Computed values

Ni₃Ge/AlSb(001) Schottky contact by r²SCAN with HSE06 band edges (remark: this method failed its lab check) => ΦBn 0.91 eV, ΦBp 0.66 eV
P4mm PbTiO3(100) on Fm-3m SrO(100) by r²SCAN+rVV10 with HSE06 band edges => valence band lineup (PbTiO₃ measured from SrO) 1.33 eV, conduction band lineup (PbTiO₃ measured from SrO) -0.59 eV